Simulation summary

formula & space group & system & functional & remark & result \\
\hline
V_O near the interface of orthorhombic HfO$_2$ with its (100) face on amorphous SiO$_2$ & - & 3.0 Å into the orthorhombic HfO2 from interface 2, at a site bonded to 4 Hf & HSE & one site in one model & net spin moment of the cell at charge -2 0.00 Bohr magnetons; shortest Hf-Hf distance across the vacancy in charge state -2 3.10 Å \\
ordered Hf$_{0.5}$Zr$_{0.5}$O$_2$ & Pc, monoclinic & Al dopant on a Hf site paired with an Al dopant on a Hf site, polar orthorhombic phase, Hf and Zr in alternate (001) planes, charge -1, spin 1/2, about C1 symmetry, nucleus: O with 1 Al at 1.86 Å, 1 Zr at 2.17 Å and 1 Hf at 2.26 Å, 2.86 Å from the atom with the most spin & HSE & this charge is never the stable one & ¹⁷O principal hyperfine coupling constant (smallest in magnitude) -0.65 MHz; oxygen-17 hyperfine interaction tensor eigenvalue with the middle absolute value -0.77 MHz; ¹⁷O A-tensor eigenvalue of largest magnitude -17.1 MHz; core contribution to the ¹⁷O Fermi contact term 4.45 MHz \\
the reaction SiHCl3* → SiHCl2* + Cl* on Si-terminated NbSi2(10-12) precovered with 11.7 F per nm² & - & 1.53 nm² cell & rev-vdW-DF2 & this method missed its lab check on clean surfaces' barriers; the surface itself rearranges; the layer rearranges into a lower form than its reference; the layer has a lower arrangement that the search missed; the barrier may be too high, as the path starts above the reactants' lowest state; counts from the reactant's rearranged layer; the top may be too high, as its layer is in a higher form than the reactant's; may include a further rebuilding of the surface & forward barrier E$_a$,fwd, referenced to the adsorbed reactant 1.56 eV \\
rutile TiO$_2$ & P4$_2$/mnm, tetragonal & Pt dopant on a Ti site, net spin 2 μB at charge +2 and 1 μB at charge +1 & r²SCAN + one-dimensional multiphonon theory with HSE06 coupling & the spin is unsure; depends on the cell's size; the host also self-traps holes; from an extrapolated curve; such values missed their lab check badly, and real capture can be far faster & hole capture cross section by direct multiphonon emission at room temperature for the defect in charge state +1 5.7e-17 cm² \\
indium phosphide (InP) & - & Ag dopant on an In site, in its lowest form at each charge & DD-r²SCAN & - & double acceptor level (-/2-) above E$_v$ 0.70 eV; pressure coefficient of ε(-1/-2) − E$_V$ 9 meV/GPa; pressure dependence of the (-1/-2) level depth below E$_C$, d(E$_C$ − E$_T$)/dP 79 meV/GPa \\
Al diffusion along the Σ5 (001) twist grain boundary in fcc Rh & - & - & r²SCAN & this method missed its lab check & sum of migration energy along [310] and any defect formation energy 1.77 eV; sum of migration energy along [$\bar{1}$30] and any defect formation energy 1.78 eV; activation energy in the easiest direction minus the bulk value -1.70 eV; lowest grain-boundary diffusion activation energy relative to bulk, including the segregation energy -1.83 eV \\
amorphous In-Ga-Zn oxide (In:Ga:Zn = 2:1:1) & - & O atom (neighbours Zn at 1.89 Å (which has 3 O), Zn at 1.99 Å (4 O), In at 2.16 Å (4 O), In at 2.28 Å (6 O); 2.69 Å from the defect) at an O vacancy (charge 0; the missing O was bonded to 2 In and 2 Zn; nearest metals Zn at 1.6 Å, In at 1.9 Å, In at 2.2 Å, Zn at 2.4 Å and In at 3.5 Å), 1 eV broadening, energy scale calibrated to ZnO's measured peak & r²SCAN with half a core hole & such values missed their lab check; a learned potential made the glass & O K-edge absorption threshold (taken at a cross-section of 0.25 Mb) 531.17 eV; O K-edge XAS centroid (528–548 eV) 538.35 eV; X-ray absorption peak energy E$_p$ (O K edge, 1st of 3 peaks) 534.7 eV; O K-edge photoabsorption peak location (no. 2 of 3) 538.6 eV; O K-edge XANES peak position (peak 3 of 3) 547.1 eV \\
In$_2$O$_3$ in non-crystalline form & - & reaction In-O + NH3 → In-NH2 + H-O of one molecule with one In-O bond, at one 2.1 Å bond picked for a low transition state, with the attacked In bonded to 5 O, and the leaving O to 4 In at angles of 109°, 122° and 123° to the bond, at the transition state & r²SCAN+rVV10 & a learned potential made the glass; other bonds change too; leaves out any barrier to the bond's final parting & Bader charge on the attacked In atom 1.92 e; net atomic charge of the leaving O from Bader analysis -1.31 e; AIM charge on the nitrogen atom from the reactant molecule -1.46 e; transferred-H Bader charge 0.57 e \\
amorphous oxide of Ga and Zn in the atomic ratio 1:5 & - & O atom (bonded to 1 Ga and 3 Zn; 3.26 Å from the defect) at interstitial H (charge +1; as a hydroxyl; nearest metals Zn at 2.4 Å, Ga at 2.5 Å, Zn at 2.6 Å, Ga at 2.6 Å and Zn at 2.8 Å) & r²SCAN & such values missed their lab check; a learned potential made the glass & C_Q (e²qQ/h) of ¹⁷O 2.57 MHz; η (EFG) 0.56 \\
Si(110), with one H on each top Si atom & - & etch step (*Si)(*SiH)SiF2 + HF(g) + HF(g) → (*Si)SiF3 + *SiH2 + HF(g) (HF breaking the Si-Si chain bond, with a second HF as the proton's relay; once the site has reacted with 1 HF), 1.25 nm² cell & HSE06-D3(BJ)//r²SCAN+rVV10 & its k-points omit Γ, so the gap may be too wide & theoretical band gap of the thin slab before the reaction step, including surface states 2.49 eV; energy of the highest occupied state of the initial slab, referenced to vacuum -5.75 eV; position of the slab's lowest empty level prior to reaction, with the vacuum level set to zero -3.26 eV \\
Ag in place of one Si atom 5.1 Å below the Si-terminated C49-TiSi2(021) surface & - & axes a < c < b & RPBE on rescaled rev-vdW-DF2 geometries & the same calculation in rev-vdW-DF2 missed its lab check on pure metals; the real surface would probably be partly covered by its own adatoms & substitutional formation energy E$_{form}$ (Ag supplied by solid silver, Si removed to solid silicon) 1.36 eV \\
splitting of surface-bound CoCl$_2$ into surface-bound CoCl and Cl on the Co/Si-terminated (100) face of CoSi already carrying 13.7 adsorbed silicon atoms per square nanometer & - & 1.17 nm² cell & harmonic transition-state theory on optB88-vdW//rev-vdW-DF2 & the same calculation in rev-vdW-DF2 missed its lab check on clean surfaces' barriers; the saddle has no imaginary mode on a rigid slab & log10 of the reactive uptake coefficient per gas-surface collision at T = 300 °C 0.0 \\